Computed values

[r²SCAN+rVV10] P63/mmc Zr2InN(0001) on Cm AlGa3N4(010) [wurtzite (11-20)] (remark: this method failed a lab check: work of separation): work of separation (WoS) = 3.49 J/m^2
[r²SCAN+rVV10] Cu(111) deposited on ZrO2(−111) (baddeleyite type) (remark: this method failed a lab check: a work of adhesion's change between two substrates): interfacial cleavage energy = 0.97 J/m^2, work of adhesion W_ad (at most 2γ_metal) = 0.97 J/m^2, Young's contact angle = 119 deg; vs lab value: Cu on ZrO2: work of adhesion 0.65 J/m² (liquid metal)
[r²SCAN+rVV10] Ta3Al2C(100) [P4132]/Sc2O3(100) [Ia-3] stack (remark: this method failed a lab check: work of separation): work of separation (WoS) = 2.25 J/m^2
[r²SCAN+rVV10] KrF2(101) [I4/mmm]/Al2O3(01-12) [R-3c] stack: work of separation (WoS) = 1.07 J/m^2, shortest distance across the interface = 1.69 Å, interface dipole = 1.12 eV